First-principles data

Pd₂NiCo in P-6m2; r2SCAN meta-GGA; calculated density: 10.47 g cm⁻³; mean NN distance: 2.605 Å; lattice constant a: 2.677 Å; c lattice constant: 16.90 Å; mean Pd-site bond distance (CN = 12): 2.647 Å
SiSSe in I-4m2; HSE06+D3; calculated density: 3.233 g cm⁻³; mean NN distance: 2.207 Å; lattice constant a: 6.891 Å; c lattice constant: 12.04 Å [experiment: SiSSe (phase not stated): density 2.67 g/cm³ (orthorhombic, shock-synthesised, X-ray density)]
ordered GeS₀.₇₅Se₀.₂₅ in Pmm2; r²SCAN+rVV10; calculated density: 4.673 g cm⁻³; mean NN distance: 2.387 Å; lattice constant a: 3.887 Å; lattice constant b: 3.893 Å; c lattice constant: 10.94 Å; mean Ge-site bond distance (CN = 5): 2.679 Å
PtMoTi₂ in P4/mmm; r2SCAN meta-GGA; calculated density: 10.30 g cm⁻³; mean NN distance: 2.710 Å; lattice constant a: 3.168 Å; c lattice constant: 6.213 Å; mean Pt-site bond distance (CN = 14): 2.926 Å
Mn5P3 in I4/mcm; r2SCAN meta-GGA; calculated density: 6.191 g cm⁻³; mean NN distance: 2.375 Å; lattice constant a: 5.866 Å; c lattice constant: 11.46 Å; mean distance between the P site and its first-shell neighbors: 2.491 Å
MnNb₂ in I4/mmm; r2SCAN meta-GGA; calculated density: 8.552 g cm⁻³; mean NN distance: 2.664 Å; lattice constant a: 3.108 Å; c lattice constant: 9.676 Å; mean Nb-site bond distance (CN = 14): 2.919 Å
Ag2CdHfSSe3 in Amm2; r2SCAN meta-GGA; calculated density: 5.936 g cm⁻³; mean NN distance: 2.500 Å; lattice constant a: 8.448 Å; lattice constant b: 8.293 Å; c lattice constant: 12.39 Å; mean Hf-site bond distance (CN = 4): 2.511 Å
Pd4Cu2InGa in I4/mmm; r2SCAN meta-GGA; calculated density: 10.49 g cm⁻³; mean NN distance: 2.700 Å; lattice constant a: 5.696 Å; c lattice constant: 7.197 Å; mean Pd-site bond distance (CN = 12): 2.750 Å
PtCaSi₃ in Cmmm; r2SCAN meta-GGA; calculated density: 5.751 g cm⁻³; mean NN distance: 2.505 Å; lattice constant a: 4.059 Å; lattice constant b: 21.79 Å; c lattice constant: 4.172 Å; mean Pt-site bond distance (CN = 5): 2.399 Å
AlTlPAs in I4₁md; r2SCAN meta-GGA; calculated density: 6.730 g cm⁻³; mean NN distance: 2.549 Å; lattice constant a: 5.436 Å; c lattice constant: 11.27 Å; mean Tl-site bond distance (CN = 6): 2.871 Å
GaFe₅Mn₂ in I4/mmm; DFT (PBEsol); calculated density: 8.729 g cm⁻³; mean NN distance: 2.396 Å; lattice constant a: 3.844 Å; c lattice constant: 11.81 Å; mean Ga-site bond distance (CN = 14): 2.607 Å
Cs3InF6 in Fm-3m; HSE06 hybrid DFT; calculated density: 4.428 g cm⁻³; mean NN distance: 2.438 Å; lattice constant a: 9.800 Å; mean In-site bond distance (CN = 6): 2.085 Å